Calculated properties

KMnTe2 (I-4m2); r²SCAN+DMFT at 600 K with a fixed double counting, paramagnetic, with an assumed rate for phonons; dc resistivity ρ at T = 600 K (DMFT) 365 uOhm cm; Seebeck coefficient S at T = 600 K from dynamical mean-field theory 17.5 uV/K
BiIrO4 (C2/c), double counting: following, bands: r2scan, kelvin: 600; r²SCAN+DMFT at 600 K, paramagnetic, with an assumed rate for phonons (remark: with mostly assumed scattering); dc resistivity ρ at T = 600 K (DMFT) 169 uOhm cm
O3-NaTiO2 (R-3m); r²SCAN+DMFT at 600 K, paramagnetic, with an assumed rate for phonons (remark: with mostly assumed scattering); dc resistivity ρ at T = 600 K (DMFT) 98 uOhm cm
SmMn6Sn4Ge2 (P6/mmm, no. 191); r²SCAN+DMFT at 600 K with a fixed double counting, paramagnetic, with an assumed rate for phonons; dc resistivity ρ at T = 600 K (DMFT) 230 uOhm cm; DMFT thermopower in the paramagnetic state at 600 K -5 uV/K